Computed values

Task: estimate the r2SCAN+rVV10 result for the band of the Mo-O stretch of O bonded to Mo and Si (mixed with the Si-O stretch of O bonded to Mo and Si; one mode per cell) at the reacting site before the step O-MoCl4* + H2S → O-MoCl3(SH)* + HCl (earlier: MoCl5 binds at O-H and loses Cl as HCl) on α-cristobalite SiO2(101) slab bearing 4.9 single silanols (≡Si-OH) per square nanometer of surface (supercell cross-section 1.6 nm²).
Answer: mean length of the stretching bonds 1.791 Å, Cartesian force constant between the bond's two atoms (along the bond) 28.7 eV/Å² and share of the named motion in the band 52 %